Computed values

With GGA-PBEsol, we obtain for tetragonal IrTaNb2 [P42/mmc] an elastic tensor component C33 of 482.0 GPa, an elastic tensor component C44 of 87.82 GPa, a polycrystalline Poisson's ratio ν (Hill average) of 0.297, a speed of sound (longitudinal, polycrystalline) of 5.377 km s⁻¹, a transverse elastic wave velocity in the polycrystal of 2.889 km s⁻¹ and a Debye temperature from elastic constants of 375.8 K.
With DD-RSH-CAM, we obtain for tetragonal AlBN2 [P-4m2] (external pressure of 2.5 GPa) a calculated energy gap of 5.25 eV.
Calculations on tetragonal Ir2Zr2La [I4/mmm] (external pressure of 2 GPa) with r²SCAN yield a softest optical mode frequency at q = 0 (negative if unstable) of 76.76 cm^-1.
With LDA, we obtain for tetragonal Al4MgAgLa [P4/mmm] a formation enthalpy of -0.20 eV atom⁻¹.
Calculations on Tl5Cl2Br3 [C2/m] with r2SCAN+rVV10 yield a formation enthalpy of -1.12 eV atom⁻¹.
With MACE-MPA-0 (machine-learned potential), we obtain for B3N2P [Imm2] (+1.2% biaxial strain in the (100) plane) (remark: without LO-TO splitting) a top zone-centre optical mode of 689 cm^-1.
Calculations on orthorhombic Sb3GaN2As2 [Cmm2] with r²SCAN yield a formation enthalpy of 0.42 eV atom⁻¹.
With MACE-MPA-0 (machine-learned potential), we obtain for monoclinic Al4PAsSb2 [Cm] a formation enthalpy of -0.31 eV atom⁻¹.